{"compound": "α-TiAu", "system": "at 300 K", "method": "r2SCAN", "remark": "metallic, and in good metals electrons carry most of the heat; the lattice part leaves out scattering by electrons, so may be too high", "electronic thermal conductivity from the Wiedemann–Franz law at 300 K [W/(m·K)]": 46, "phonon thermal conductivity along the a axis [W/(m·K)]": 12, "lattice thermal conductivity along the b axis [W/(m·K)]": 12, "lattice thermal conductivity along the c axis [W/(m·K)]": 9.3}
{"compound": "Co20Al3B6", "space_group": "Fm-3m", "system": "at 300 K", "method": "r2SCAN", "remark": "metallic, and in good metals electrons carry most of the heat; the lattice part leaves out scattering by electrons, so may be too high", "κ_e at 300 K (Wiedemann–Franz, PBEsol) [W/(m·K)]": 11, "lattice thermal conductivity [W/(m·K)]": 9.1, "isotope-pure lattice thermal conductivity (LTC) [W/(m·K)]": 9.1, "κ_L at 100 nm grain size [W/(m·K)]": 6.0, "lattice component of thermal diffusivity [mm²/s]": 2.5, "isochoric heat capacity Cv [MJ/(m³ K)]": 3.59, "heat-capacity-weighted anharmonic phonon linewidth as a percentage of frequency": 0.91}
{"compound": "D022 TaAl3", "system": "at 300 K", "method": "r2SCAN", "remark": "metallic, and in good metals electrons carry most of the heat; the lattice part leaves out scattering by electrons, so may be too high", "electronic thermal conductivity from the Wiedemann–Franz law at 300 K [W/(m·K)]": 30, "lattice thermal conductivity [W/(m·K)]": 24, "isotope-pure lattice thermal conductivity (LTC) [W/(m·K)]": 24, "κ_L at 100 nm grain size [W/(m·K)]": 15, "lattice component of thermal diffusivity [mm²/s]": 10, "isochoric heat capacity Cv [MJ/(m³ K)]": 2.32, "heat-capacity-weighted anharmonic phonon linewidth as a percentage of frequency": 0.70, "expt.": "thermal conductivity 11.4 W/(m K)"}
{"compound": "CaRh2B2", "space_group": "Fddd", "system": "at 300 K", "method": "r2SCAN", "remark": "metallic, and in good metals electrons carry most of the heat; the lattice part leaves out scattering by electrons, so may be too high", "electronic thermal conductivity from the Wiedemann–Franz law at 300 K [W/(m·K)]": 19, "phonon thermal conductivity along the a axis [W/(m·K)]": 14, "lattice thermal conductivity along the b axis [W/(m·K)]": 15, "lattice thermal conductivity along the c axis [W/(m·K)]": 14}